Simulation summary

- K₂CeUN₄ (P2/m, no. 10): r²SCAN shifted to the HSE06 gap + SOC calculated absorption threshold measured from the band-gap energy 0.44 eV, direct absorption onset at α = 10 μm⁻¹ 3.25 eV, optical absorption coefficient for vertical transitions at a wavelength of 589 nm 0.00 per μm, theoretical maximum power conversion efficiency of a 0.5 μm thick solar cell from direct absorption 5.7 %